According to harmonic transition-state theory on r2SCAN+rVV10//rev-vdW-DF2, the reaction Ru(dmbd)(CO)3* → Ru(CO)3* + dmbd* on Ru(0001) precovered with 7.5 H per nm² (1.59 nm² cell, dmbd: 2,3-dimethylbutadiene) (remark: the same calculation in rev-vdW-DF2 missed its lab check on clean surfaces' barriers; DFT didn't follow the whole path; may be too fast, as any rise to the separated fragments isn't counted) has a common logarithm of the reaction probability per surface collision from the gas phase at 300 °C, layer blocking not included of 0.0.
According to r2SCAN meta-GGA, La/Nb co-doped tetragonal ZrO₂ (P42/nmc) with 3.12% La and 3.12% Nb on the cation sites (zero external stress, random alloy modelled by one Zr₃₀LaNbO₆₄ SQS) (remark: not checked against measurements) has a minimum pseudocubic lattice parameter of 5.107 Å, a bpc (apc ≤ bpc ≤ cpc) of 5.112 Å and a longest cell edge in the pseudocubic setting of 5.252 Å.
At the optB88-vdW//r2SCAN+rVV10 level, the reaction Hf(NMe2)4 → C8H23HfN4* + H* (by C-H scission; Hf(NMe2)4 = tetrakis(dimethylamido)hafnium) at a full inhibitor layer of iodoethane (bound by EtI → C2H5* + I*; 2.7 per nm²), less one molecule per cell, on Cu (111), bare (slab cell with a surface area of 1.48 nm²) (remark: not checked against measurements) shows a ΔEr for forming the adsorbed products from the non-interacting reactants of -0.53 eV.
At the CCSD(T)//ωB97X-D3(BJ) level, the gas-phase dissociative ionization e⁻ + GeCl2Br2 → GeClBr2⁺ + Cl + 2 e⁻ (remark: not checked against measurements) shows a thermochemical onset at 0 K of 11.91 eV.